First-principles data

rhombohedral IGZO (InGaZnO₄) in R3m, (11-20) biaxial strain, ε_∥ = +3%, ε_⊥ = 0 / DFT-PBEsol / average electron effective mass 0.16 mₑ; vs measured: unstrained InGaZnO4 (amorphous): electron mass = 0.34 m_e
monoclinic C₁₈H₁₄N₂S₄ in P2₁/c, +0.5% equibiaxial strain in (100) / HSE06+D3(BJ) (remark: doubtful) / average electron effective mass 2.95 mₑ
Cs2KBiBr6 in Fm-3m / BEEF-vdW / average electron effective mass 0.59 mₑ
Cs2SeI6 in Fm-3m / r²SCAN+D3(BJ)-ATM / average electron effective mass 0.25 mₑ